Calculated properties

Formula & Space group & experimental value & Method & Computed band gap [eV] \\
\hline
Sr2NbVO6 & I4/m & - & HSE & 1.72 \\
VTl₃Cs₃Br₈ & R3̄m & - & HSE & 3.30 \\
Ru₂Pu & Fd3̄m & band gap = 0 eV (MgCu2 type, metallic, no gap) & r²SCAN & 0.00 \\
InAuLa₂Te₅ & Cmc2₁ & - & HSE & 0.81 \\
Au₂Cu₉Ni & P1̄ & - & r²SCAN & 0.00 \\
Y₄Si₂C & C2/m & - & HSE & 0.00 \\
RhCoTeO₆ & P3̄1c & - & HSE & 0.40 \\
Ca2Si & Fm-3m & Ca2Si (Pnma): band gap = 0.9 eV (298 K, from conductivity slope or optical absorption edge, not stated which) & r²SCAN & 0.78 \\
ScYO₃ & P6₃cm & ScYO3 (amorphous): band gap = 6.0 eV (film) & HSE & 4.87 \\
ordered In₀.₇₅Ga₀.₂₅N & Cm & - & HSE & 1.01 \\
Fe₇Pb₇F₃₄ & P1̄ & - & HSE & 1.60 \\
GaScCa₂O & P4/mmm & - & HSE & 0.00 \\
SnPdRh₂ & P4/mmm & - & r²SCAN & 0.00 \\
Cu2HgGeSe3S & Cm & - & HSE & 0.62 \\
SrTi₃B₄O₁₂ & C2 & - & HSE & 1.58 \\
Au₆MnZr & C2/m & - & r²SCAN & 0.00 \\
Ag2MgSnTe4 & I-4 & - & GW (G0W0 from r²SCAN) & 1.19 \\
KLiIBr & P3m1 & - & HSE & 5.40 \\
Hg₂K₃ & Immm & - & r²SCAN & 0.00 \\
NpLiRbCl₆ & P3̄1c & - & HSE & 3.73 \\
Ni₁₂Fe₃V & P4/mmm & - & r²SCAN & 0.00 \\
K6Cu2O5 & C2/m & - & HSE & 2.81 \\
CaRb₃Cs₃Cl₈ & R3̄m & - & HSE & 6.21 \\
InAgF₄ & P2₁/c & - & HSE & 2.66 \\